Computed values

r2SCAN run on monoclinic C4 Lu4 Ta1 (C2/m, no. 12) finished: atomic volume = 15.2 Å³/atom
r2SCAN run on monoclinic Ba1 O8 Rb4 Sr1 Th2 (C2/m, no. 12) finished: atomic volume = 20.2 Å³/atom
r2SCAN run on Rb4Sc15S21 (Cm) finished: shear modulus G = 24 GPa, E-modulus = 62 GPa
r²SCAN+rVV10 run on TaMo2Te5I (Pmmn), orbitals: I Mo Ta Te finished: computed difference between the minimum direct gap and the fundamental band gap of the freestanding monolayer = 0.00 eV, IP of the freestanding monolayer = 4.78 eV, vacuum potential step across an isolated monolayer = 0.00 eV, computed bulk-to-monolayer band-gap widening = 0.28 eV, total magnetic moment per area of an isolated single layer = 0 μB per nm²